Simulation summary

Within one-shot HSE06 on r²SCAN+rVV10 orbitals and geometries, a substrate-free HfO2 film with a thickness of 6 cation layers, cut parallel to the (111) plane of the polar Pca21 crystal (polar axis c, with 1 × (OH⁻ added on the positive face and H⁺ added on the negative face), doped with 1 Al for Hf and 1 interstitial H per 45 Å² cell, dopants in the outermost cation layer at the polarization's negative face) (remark: the same calculation in r2SCAN+rVV10 missed its lab check; includes a lasting rearrangement of the host) is found to have a segregation energy from the film's middle (negative if favorable) of -1.290 eV per Al.